First-principles data

r2SCAN+SOC gives Ta6Sn2As (P-62m) a theoretical band gap E_g of 0.00 eV. HSE predicts that Ba4Mg3Al (P4/mmm) has an average DOS within approximately ±0.2 eV of the Fermi level of 0.810 states/eV per atom. r²SCAN predicts that YCo2Sb2 (I4/mmm) has a mean atomic volume of 19.3 Å^3/atom. GGA-PBEsol predicts that Nb2CoSi3 (Cmmm) has an average DOS within approximately ±0.2 eV of the Fermi level of 0.587 states/eV per atom. optB88-vdW gives CsCaSbCl6 (P312) (+1% biaxial strain in the (0001) plane) an energy relative to the unstrained structure of 0.536 meV/atom and a mean in-plane normal stress in the tension-positive convention of 0.252 GPa. PET-OMat-S (machine-learned potential) gives Mg6MnO8 (Fm-3m) (+0.5% uniaxial strain along [001]) a mean atomic volume of 10.2 Å^3/atom. PET-MAD-S 1.6 (machine-learned potential) gives AuTePSe (R3m) a lowest optical phonon frequency at Γ (imaginary shown as negative) of -143.5 cm⁻¹. GGA-PBEsol predicts that Na3Ca3Sb2Bi (P-62m) has a lowest optical phonon frequency at Γ (imaginary shown as negative) of 63.58 cm⁻¹. r2SCAN+rVV10 predicts that BPH5Br (Cmc21) has an electron band mass of 1.55 m_e. HSE predicts that Sr3PbTi2O9 (P-3m1) has a theoretical smallest direct gap of 4.179 eV and a median ħω of optical transitions of 8.409 eV. r²SCAN gives BeFe2O4 (Pnma) a magnetization M of 0.00 μB/atom. PET-OMAD-S (machine-learned potential) gives Cd2LaRh (Cmcm) (remark: doubtful: it relaxed to a cell whose proportions differ from the given one's by over 8%) a mean atomic volume of 21.9 Å^3/atom.